First-principles data

HSE06 predicts that KAs4O6I (space group P6/mmm, no. 191) has a computed direct band gap of 4.19 eV.
r²SCAN predicts that NaBO2 (space group R-3c, no. 167) has a highest Γ-point phonon frequency without LO–TO splitting of 1582 1/cm, a Raman shift of the strongest line from 120 to 400 cm⁻¹ of 136 1/cm, a Raman efficiency of the most intense line between 120 and 400 cm⁻¹ of 4.1 10⁻⁹ per cm and steradian, a total Raman dS/dΩ (non-LO modes, 120–400 cm⁻¹) of 11.2 10⁻⁹ per cm and steradian and a peak area of the strongest Raman mode in the 120–400 cm⁻¹ region normalized to the area of the entire spectrum of 6 %.